Simulation summary

compound; symmetry; system; theory; result
B₄Ga₃InO₁₂; R32; -; r²SCAN+rVV10; volume 9 Å³ per atom
YRhO3; Cmcm; -; r²SCAN; "density 7.14 g/cm³; energy above competing phases 30 meV/atom; cohesive energy 6.03 eV/atom"
Ba₂IrO₆Ta; Fm-3m; (110) face; r²SCAN; surface energy 1.7 J/m²
BF₁₆Mg₆Rb; P2₁/m; -; r²SCAN; energy of formation -3.6 eV per atom
CuGeTi; I4/mmm; (112) face, slab: large; RPBE; adsorption energy of F by RPBE -1.22 eV
O₈Sn₃Ti; Immm; -; r²SCANh; calculated band gap 3.5 eV
NO₅Sb; P2₁/c; -; rev-vdW-DF2; "density 3.78 g/cm³; energy above competing phases 29 meV/atom"
Cs2MgF4; I4/mmm; -; r²SCAN; volume 18 Å³ per atom